Simulation summary

Formula, Case, Theory, Remark, Result
Pca2_1 Hf0.5Zr0.5O2 (111) slab in vacuum (5 cation layers), "c as the polar axis, Hf and Zr alternating plane by plane, 45 Å² slab cell carrying 1 added F⁻ on its positive face and the same number of added H⁺ on its negative face", r2SCAN+rVV10, not checked against measurements, mean metal–ligand bond distance ⟨d⟩ in metal layer 1 numbered from the positive polar face 2.125 Å; mean metal–ligand bond distance ⟨d⟩ in metal layer 2 numbered from the positive polar face 2.139 Å; mean metal–ligand bond distance ⟨d⟩ in metal layer 3 numbered from the positive polar face 2.140 Å; mean metal–ligand bond distance ⟨d⟩ in metal layer 4 numbered from the positive polar face 2.139 Å; mean metal–ligand bond distance ⟨d⟩ in metal layer 5 numbered from the positive polar face 2.119 Å
isolated slab with 6 metal-atom layers built from bulk P42/nmc ZrO2 in the (001) orientation, "hkl for a 3.6 × 3.6 × 5.2 Å cell, adsorbate-free, in-plane cell optimized, areas quoted as cleaved", r2SCAN+rVV10, "not checked against measurements; the film left that phase as it relaxed, and what it became depends on the search", "mean bond length in cation plane 1 from each surface, averaged over both sides 2.074 Å; mean bond length in cation plane 2 from each surface, averaged over both sides 2.126 Å; mean bond length in cation plane 3 from each surface, averaged over both sides 2.139 Å"